* ZnSnSb2 (I-42d): r2SCAN+rVV10 mass density 5.72 g cm⁻³, energy relative to competing phases -41 meV/atom, atomisation energy per atom 2.77 eV atom⁻¹ [experimental value: density = 5.752 g/cm³ (chalcopyrite, X-ray)]
* monoclinic intermetallic SrCaPd (P21/c, #14): r²SCAN mass density 4.08 g cm⁻³, energy relative to competing phases 25 meV/atom, atomisation energy per atom 3.14 eV atom⁻¹, DOS at the Fermi level 0.48 per eV per atom